Compound	Space group	System	Method	Remark	Result
C4H10N2O2	Pnma	-0.8% biaxial strain in the (100) plane	PBEsol+D3	-	hole eff. mass (directional harmonic avg.) 3.175 m_e
Na2AgAsS4	#31	-	r²SCAN	-	hole eff. mass (directional harmonic avg.) 1.196 m_e
α-Li3N	-	+2.4% biaxial strain in the (0001) plane	TASK	-	hole eff. mass (directional harmonic avg.) 1.492 m_e
Al2Mg2Se5	#164	+4.5% shear strain between [1-100] and [0001]	r²SCAN+D3(BJ)	-	hole eff. mass (directional harmonic avg.) 0.765 m_e; energy difference ΔE with respect to the unstrained lattice 1.422 meV atom⁻¹; shearing stress (τ) 0.320 GPa
Pb3Mg2SSe4	#160	-	r²SCAN	-	hole eff. mass (directional harmonic avg.) 1.137 m_e
H8TiP2F6	#164	-	r²SCAN	doubtful	hole eff. mass (directional harmonic avg.) 8.291 m_e
Ba2Ag2S2Se	C2/m	-	r²SCAN+D3(BJ)	-	hole eff. mass (directional harmonic avg.) 0.857 m_e
AlLuH6	#166	-	optPBE-vdW	doubtful	hole eff. mass (directional harmonic avg.) 0.472 m_e
In3LuSr2O8	#166	-	r²SCAN+rVV10	-	hole eff. mass (directional harmonic avg.) 2.047 m_e
SnCdK2Br6	#146	-	HLE16	-	hole eff. mass (directional harmonic avg.) 1.334 m_e
Sn2YLaSb2O12	#157	+2.25% biaxial strain in the (0001) plane, other dimensions held	GGA-PBEsol	doubtful	hole eff. mass (directional harmonic avg.) 3.734 m_e
C2H4O2	#33	-	rMS-RPBEl	doubtful	hole eff. mass (directional harmonic avg.) 4.944 m_e